Simulation summary

[PBE0@PBE] γ-SnF2 (P41212), (001) surface, 6.1 Å film: calculated band gap Eg = 4.7 eV
[PET-OMat-S (machine-learned potential)] Hf₆CN₅ (C2/m, #12): min. optical phonon freq. at Γ (imag. as negative) = 103.6 cm⁻¹